Computed values

HfCl<sub>4</sub>-adsorbed α-cristobalite SiO<sub>2</sub> (101) surface, 4.9 single silanol groups/nm², associative (non-dissociative) adsorption at 0.61 nm⁻² by CCSD(T)-corrected RPA+rSE//r2SCAN+rVV10 (remark: not checked against measurements) -> energy of adsorption, negative when adsorption is favorable -1.09 eV
XeF2 adsorbed on hydroxylated anatase TiO2(001), with 4.7 terminal OH per nm², coverage 0.78 per nm², intact by HSE06-D3//r2SCAN+rVV10 (remark: not checked against measurements; the real surface's reconstruction is left out; at best metastable, as a reacted form is lower in r2SCAN+rVV10) -> energy of adsorption, negative when adsorption is favorable -0.55 eV
O2 adsorbed on Si-terminated ZrSi2(021) (axes c < a < b) by optB88-vdW//rev-vdW-DF2 (remark: the same calculation in rev-vdW-DF2 missed its lab check; some starts fell apart, so it may be short-lived) -> E<sub>ad</sub> (negative = bound) -2.99 eV, formation energy ΔE<sub>f</sub> with respect to gaseous H<sub>2</sub>O and H<sub>2</sub> 1.78 eV
Si<sub>2</sub>Cl<sub>6</sub> adsorbed on bare bixbyite-structured In<sub>2</sub>O<sub>3</sub>(111), associative (non-dissociative) adsorption at 0.56 nm⁻² by ωB97M-V//r2SCAN+rVV10 (remark: not checked against measurements; at best metastable, as a reacted form is lower in r2SCAN+rVV10) -> energy of adsorption, negative when adsorption is favorable -1.12 eV
CH3 adsorbed on Si(100)-(2×1), with one OH and one H on each dimer, and every OH on the same side of the row, coverage 0.85 per nm², intact by rev-vdW-DF2//r2SCAN+rVV10 (remark: not checked against measurements; a self-trapped state could be lower; the gap nearly closes, so it's sensitive to the cell and method; at best metastable, as a reacted form is lower in r2SCAN+rVV10; a bond of the surface opens) -> energy of adsorption, negative when adsorption is favorable -1.27 eV
AlMe3 adsorbed on GaN(0001), with three F for every four top Ga atoms, associative (non-dissociative) adsorption at 0.95 nm⁻² by HSE06-D3//r2SCAN+rVV10 (remark: not checked against measurements; the slab has an unscreened polarization field; counts from the monomer, though the vapour can be largely dimers; at best metastable, as a reacted form is lower in r2SCAN+rVV10; a bond of the surface opens) -> energy of adsorption, negative when adsorption is favorable -3.67 eV
CH3Cl adsorbed on Si-terminated MnP-type RhSi(011) (axes b < a < c) by optB88-vdW//rev-vdW-DF2 (remark: the same calculation in rev-vdW-DF2 missed its lab check) -> E<sub>ad</sub> (negative = bound) -0.47 eV, formation energy w.r.t. CH<sub>4</sub>(g) + HCl(g) + H<sub>2</sub>(g) 0.35 eV
GeCl<sub>4</sub> on (2×1) Si<sub>0.5</sub>Ge<sub>0.5</sub>(100) with the dimer dangling bonds saturated by hydrogen, one H per dimer atom, associative (non-dissociative) adsorption at 0.82 nm⁻² by RPBE-D3//r2SCAN+rVV10 (remark: not checked against measurements; one random arrangement of the alloy; at best metastable, as a reacted form is lower in r2SCAN+rVV10) -> energy of adsorption, negative when adsorption is favorable -0.33 eV